- (2×1)-O/W(110) with 1/2 ML of O at 3-fold sites, reaction RuCp2 → C10H9Ru* + H* (by C-H scission, with the H going to the surface's O; RuCp2 = bis(cyclopentadienyl)ruthenium), supercell area 1.13 nm², p_gas = 10 Pa: transition-state theory on optB88-vdW//r2SCAN+rVV10 (remark: r2SCAN+rVV10 missed its lab check on sticking probabilities; the product can fall back, so it assumes a further step that takes 1 s; with estimated vibrations) log10(r_net / s⁻¹) per site at 150 °C, competing reactions neglected -8.8, log10(r_net / s⁻¹) per site at 250 °C, competing reactions neglected -9.7, log10(r_net / s⁻¹) per site at 350 °C, competing reactions neglected -10.2, log10(r_net / s⁻¹) per site at 450 °C, competing reactions neglected -10.6
- bare amorphous HfO2, tricarbonyl(trimethylenemethane)ruthenium adsorbed, 1.19 nm² cell, gas at 10 Pa: transition-state theory on r2SCAN+rVV10 (remark: one patch of a glass that a learned potential made; the adsorbed molecule has a nearly broken bond) log10 of the equilibrium site occupancy (fraction of sites) by the intact molecule at 250 °C, neglecting reactions -3.0
- bare TiN(100) slab, reaction [C7H6O]* + Mo(CO)6 → [C7H6O]Mo(CO)5* + CO at a full inhibitor layer of benzaldehyde (bound by benzaldehyde → benzaldehyde*; 2.2 per nm²), less one molecule per cell,, supercell area of 1.78 nm²: r2SCAN+rVV10 (remark: not checked against measurements; its electronic state is in doubt) ΔE_rxn (separated reactants → adsorbed products) -0.57 eV, reaction energy including product desorption, relative to the separated reactants -0.24 eV
- bare Cu(111), TiI4 adsorbed on a full inhibitor layer of aniline (bound by aniline → C6H6N* + ½ H2; 5.4 per nm²), 1.48 nm² cell, gas at 10 Pa: transition-state theory on rev-vdW-DF2//r2SCAN+rVV10 (remark: not checked against measurements; with estimated vibrations) log10 of the equilibrium site occupancy (fraction of sites) by the intact molecule at 400 °C, neglecting reactions -11.2